DFT results

DFT (PBEsol) predicts that the (11-20) surface of geikielite (MgTiO3) (space group R-3) (10.2 Å film) (remark: doubtful: it includes the strain energy of another functional's geometry) has a surface energy σ of 1.52 J/m2.